Calculated properties

r²SCAN+rVV10 gives K$_2$O$_4$TlV (space group I-42m) a cell volume per atom of 19.9 A^3/atom. DFT (PBE) predicts that Cr$_3$NaS$_2$Se$_3$ (space group P2$_1$/m) has a crystal density of 4.45 g cm⁻³ and an atomization energy per atom of 3.79 eV/atom. DFT (r2SCAN) gives Ba$_2$CaHgO$_4$ (space group P4/mmm) a crystal density of 5.66 g cm⁻³, a decomposition energy ΔE$_d$ (compound minus competing phases) of 130 meV atom⁻¹ and an atomization energy per atom of 4.50 eV/atom. DFT (r2SCAN) gives AuBi$_4$Pd$_5$ (space group Pmm2) (ISPIN = 1) a cell volume per atom of 20.8 A^3/atom. DFT (r2SCAN) predicts that Co$_2$NaS$_2$ (space group P-3m1) has an E$_f$ of -0.63 eV/atom. hybrid DFT (HSE06) predicts that KBaBiCl6 (space group Pc) has a computed bandgap of 4.74 eV. a learned potential, on a structure that the potential relaxed and DFT didn't gives CrLu$_3$O$_6$ (space group R3) a MLIP-relaxed volume (no DFT relaxation) of 12.39 A^3/atom, an energy of formation ΔE$_f$ from a machine-learned interatomic potential at the geometry optimized with that potential rather than DFT of -3.508 eV/atom and a MLP-predicted formation energy with respect to competing phases for a structure relaxed by the MLP only, without DFT of 98 meV atom⁻¹. r²SCAN+rVV10 predicts that O$_6$ReTa (space group C2/m) has a cell volume per atom of 14.2 A^3/atom. r²SCAN+rVV10 predicts that As$_4$Mg$_7$Se$_6$Zr$_3$ (space group R-3m) has a crystal density of 4.94 g cm⁻³, a decomposition energy ΔE$_d$ (compound minus competing phases) of 21 meV atom⁻¹, an atomization energy per atom of 4.29 eV/atom and a density of states at the Fermi level of 0.13 per eV per atom. r²SCAN+rVV10 predicts that Ga2ZrBr6 (space group P21/c) has an E$_f$ of -1.13 eV/atom. hybrid DFT (HSE06) gives CsTlF3 (space group Fm-3m) a computed lowest direct bandgap of 4.32 eV, a crystal density of 5.78 g cm⁻³ and a decomposition energy ΔE$_d$ (compound minus competing phases) of 6 meV atom⁻¹. r²SCAN+rVV10 gives C$_6$CuFr$_2$IrN$_6$ (space group Fm-3m) a bulk modulus B$_0$ of 49 GPa. DFT (r2SCAN) gives GeSiZr$_4$ (space group P4/nmm) a net spin moment of 0.00 μB per atom. the RPA on formation and cohesion (on PBEsol's orbitals) predicts that BaCaSb (space group I4/mmm) has a random-phase-approximation (RPA) formation energy of -1.08 eV/atom and a cohesive energy in the random-phase approximation of 3.07 eV/atom. vdW-DF-cx predicts that BClO$_3$Si (space group P-3) has a computed smallest direct bandgap minus fundamental bandgap of an isolated layer of 0.00 eV, an isolated-layer ionization energy IE (work function if metallic) of 8.02 eV, a work function difference ΔΦ between the two faces of a free-standing layer of 0.45 eV, a computed ΔE$_g$ (free-standing 1L − bulk) of 0.16 eV and a net magnetic moment per unit area of a freestanding monolayer of 0 μB per nm². DFT (PBE) predicts that FeSb$_2$SiTi$_4$ (space group I4/mcm) has a highest magnetic moment on any atom of 2.34 μB, a J$_s$ of 0.00 T, an unsigned degree of spin polarisation at E$_F$ of 0.0 % and a magnetic energy difference ΔE = E$_{other}$ − E$_{FM}$ (lowest-energy other order) of -11 meV per magnetic atom. hybrid DFT (HSE06) gives K2NaNiF6 (space group I4/mmm) a computed lowest direct bandgap of 3.13 eV. rev-vdW-DF2 gives OsNCl3 (space group P42nm) a computed bandgap of 0.66 eV. DFT (r2SCAN) gives I$_2$Li$_6$S$_4$Si (space group P2$_1$) a computed bandgap of 4.30 eV. DFT (r2SCAN) predicts that CsAgCl2 (space group P4/nmm) has an E$_f$ of -1.47 eV/atom. DFT (PBE) gives CrMn (space group Pm-3m) a G of 110 GPa and a Young's modulus of 288 GPa. DFT (PBE) gives KLaSe$_2$ (space group R-3m) a computed lowest direct bandgap of 2.65 eV. DFT (PBE) gives Al$_2$FeZr$_6$ (space group P-62m) a computed bandgap of 0.00 eV. r²SCAN+U predicts that Co$_3$CrLi$_4$O$_8$ (space group R-3m) has a net spin moment of 0.00 μB per atom.